Calculated properties

Compound  Space group  Case  Theory  Remark  Result  lab value
Ni3Ag  Pmm2  -  EAM (force field)  -  volume 12.9 Å³/atom  -
ilmenite-type MnNiO3  -  under biaxial strain of -3% in the (0001) plane  PBEsol  -  net moment 0.20 μB/atom  unstrained MnNiO3 (R-3): saturation moment per atom 0.152 μB (0 K)
Ni9In2Sb  #164  -  BEEF-vdW  -  volume 13.2 Å³/atom  -
PbGe3  #166  -  r²SCAN  -  density of states within about 0.2 eV of the Fermi level 0.110 states/eV per atom  -
KZn2Cd2As3  #166  -  mBEEF  -  calculated band gap 0.00 eV  -
TeSe2  #12  uniaxial ε_[001] = +2%, ε⊥ = 0  r2SCAN+D3(BJ)  without LO-TO splitting  top optical phonon 222 cm-1  -
TiZr2Mo  #225  -  PBEsol  -  density of states within about 0.2 eV of the Fermi level 1.934 states/eV per atom; mean Fermi velocity 3.417 10⁵ m/s; shear modulus (Hill average) 21.02 GPa; Young's modulus (Hill average) 59.85 GPa; elastic constant C11 161.6 GPa; elastic constant C12 115.0 GPa  -
Zr2TaSe4Te2  #156  -  rVV10  -  calculated band gap 0.00 eV  -
Ag2CuTaTe4  P-42m  at 6 GPa  HSE06  -  volume 26.3 Å³/atom  -
PdAl2Se4  #121  -  LDA  -  density of states within about 0.2 eV of the Fermi level 0.605 states/eV per atom  -
cubic CdS  #216  under biaxial strain of +2% in the (111) plane  HSE06  -  calculated band gap 1.91 eV  unstrained CdS (zincblende, F-43m): band gap 2.4 eV (300 K, direct)
Sr2Ca4TeSe5  #5  -  rev-vdW-DF2  doubtful: it includes the strain energy of another functional's geometry  energy of formation -2.04 eV/atom  -
Cs5AuS2Se  #123  -  LDA  -  hole mass (harmonic mean over directions) 1.194 m_e  -
Al2SbBi  #122  -  r2SCANh  -  calculated band gap 1.40 eV  -
Hf2GaO  #160  -  RPA@r2SCAN  -  energy of formation -1.38 eV/atom  -
TiMoN2  P-6  -  PBEsol  -  lowest optical phonon at the zone centre (negative if imaginary) 212.3 cm⁻¹; resistivity from phonons at 300 K (in the basal plane) 25.36 μΩ cm; resistivity from phonons at 300 K (along c) 46.36 μΩ cm; electron-phonon coupling constant λ 0.154; electrons' mean free path at 300 K 12.72 nm  -